First-principles data

With DFT (r2SCAN), we obtain for claudetite As2O3 (P21/c) a net moment of 0.0 μB per atom.
Calculations on Zr$_{7}$Ba$_{6}$CsO$_{21}$ (#194) with DFT (r2SCAN) (remark: the magnetic order is undecided) yield a net moment of 0.0 μB per atom.
With HSEsol, we obtain for BaH$_{2}$ (#225) a net moment of 0.0 μB per atom.
Calculations on Al$_{2}$AgNaO$_{4}$ (#7) with DFT (r2SCAN) yield a net moment of 0.0 μB per atom.
With DFT (r2SCAN), we obtain for BiNaSe$_{2}$ (#92) a net moment of 0.0 μB per atom.
With DFT (r2SCAN), we obtain for Cu$_{21}$CoGe$_{3}$ (#63) a net moment of 0.0 μB per atom.
Calculations on Zn2GeSiAs4 (I-4) with r2SCANh yield a net moment of 0.0 μB per atom.
Calculations on Ca6SnO8 (Fm-3m) with r2SCANh yield a net moment of 0.0 μB per atom.
Calculations on Bi2O5 (C2/c) with DFT (r2SCAN) yield a net moment of 0.0 μB per atom.
With DFT (r2SCAN), we obtain for Ta$_{2}$ZrO$_{7}$ (#15) a net moment of 0.0 μB per atom.
With DFT (r2SCAN), we obtain for ZnKP (#194) a net moment of 0.0 μB per atom.
With r2SCAN+rVV10, we obtain for AlInTe$_{2}$ (#140) a net moment of 0.0 μB per atom.
Calculations on ZrCl$_{4}$ (#14) with r2SCAN+rVV10 yield a net moment of 0.0 μB per atom.
Calculations on Hf$_{15}$Zn$_{16}$PbO$_{48}$ (#146) with DFT (r2SCAN) yield a net moment of 0.0 μB per atom.
With DFT (r2SCAN), we obtain for Zr$_{4}$Zn$_{3}$CuN$_{8}$ (#8) (remark: the magnetic order is undecided) a net moment of 0.0 μB per atom.
With DFT (r2SCAN), we obtain for ReV$_{2}$Ba$_{3}$RbO$_{12}$ (#164) a net moment of 0.0 μB per atom.